Computed values

[DFT-r2SCAN] Y2Cu2Ge3 (space group Cmcm): imaginary part of the interband dielectric function at 0.5 eV = 33, imaginary part of the interband dielectric function at 0.75 eV = 30, imaginary part of the interband dielectric function at 1 eV = 23, imaginary part of the interband dielectric function at 1.25 eV = 19, imaginary part of the interband dielectric function at 1.5 eV = 22, imaginary part of the interband dielectric function at 2 eV = 19
[DFT-r2SCAN] Co2NiSb6 (space group P-31m): imaginary part of the interband dielectric function at 0.5 eV = 36, imaginary part of the interband dielectric function at 0.75 eV = 28, imaginary part of the interband dielectric function at 1 eV = 25, imaginary part of the interband dielectric function at 1.25 eV = 25, imaginary part of the interband dielectric function at 1.5 eV = 30, imaginary part of the interband dielectric function at 2 eV = 39
[DFT-r2SCAN] SrPt2Sb2 (space group C2/m): imaginary part of the interband dielectric function at 0.5 eV = 30, imaginary part of the interband dielectric function at 0.75 eV = 19, imaginary part of the interband dielectric function at 1 eV = 12, imaginary part of the interband dielectric function at 1.25 eV = 15, imaginary part of the interband dielectric function at 1.5 eV = 16, imaginary part of the interband dielectric function at 2 eV = 17
[DFT-r2SCAN] Hf2Pd3Cu2 (space group C2/m): imaginary part of the interband dielectric function at 0.5 eV = 23, imaginary part of the interband dielectric function at 0.75 eV = 33, imaginary part of the interband dielectric function at 1 eV = 24, imaginary part of the interband dielectric function at 1.25 eV = 27, imaginary part of the interband dielectric function at 1.5 eV = 22, imaginary part of the interband dielectric function at 2 eV = 19